DFT results

crystal	space group	case	method	result
Y2FrF7	No. 65	V_F× (site 1 of 3), 30-site supercell	HSE	calculated widest gap in the density of states around EF 6.288 eV; calculated energy separation between the highest filled and lowest empty states 1.236 eV; net spin magnetisation per cell 1 Bohr magnetons; maximum site-projected spin moment 0.051 Bohr magnetons
ZrCaO3	No. 161	(11-20)-oriented surface, 5.6 Å thick film	r²SCAN	E_vac − E_VBM 5.89 eV
Zn2SiO4 phase II	-	As_Si, on 1 of 6 sublattice sites	GGA-PBEsol	substitutional energy 6.04 eV
YMg5	No. 155	V_Y×, 24-atom supercell, Mg-rich conditions	PET-OMAD-S (machine-learned potential)	defect formation enthalpy ΔHf 0.80 eV